hexagonal AlTa2Hf2C3 [P63/mmc, no. 194] | r2SCAN meta-GGA | shear modulus μ: 166 GPa | modulus of elasticity: 397 GPa | Poisson ratio (ν): 0.20 | density ρ: 12.1 g/cm³ | inverse volume compressibility: 219 GPa | elastic anisotropy (universal index): 0.03
Ni3Al2 [P63/mmc] | r2SCAN meta-GGA | Bader volume averaged over Ni sites: 16.2 Å^3 | Bader volume averaged over Al sites: 7.1 Å^3
CuAmOSe [P4/nmm] | r2SCAN meta-GGA | real part of the relative permittivity at 633 nm: 7.0 | ε_2 at 633 nm: 1.0
monoclinic Ga2RhSr2 [C2/m, no. 12] | r2SCAN meta-GGA | real part of the relative permittivity at 633 nm: -5.9 | ε_2 at 633 nm: 14
monoclinic barium diselenide [C2/c, no. 15] | r2SCAN+rVV10 | Bader volume averaged over Ba sites: 27.8 Å^3 | Bader volume averaged over Se sites: 35.6 Å^3
triclinic Fr2Np3O14Te2 [P-1, no. 2] | r2SCAN shifted to the HSE06 gap | 589 nm refractive index for polarization 6° off the c-axis: 1.83 | principal refractive index at 589 nm (44° from b): 1.87 | principal refractive index at 589 nm (27° from a): 1.92
orthorhombic Al4AuY [Cmcm, no. 63] | r2SCAN meta-GGA | enthalpy of formation: -0.5 eV/atom
orthorhombic NiFe3B2 [Fmm2, no. 42] | r2SCAN meta-GGA | absolute value of the nuclear quadrupole coupling constant of boron: 0.806 MHz | highest B NQR frequency: 0.410 MHz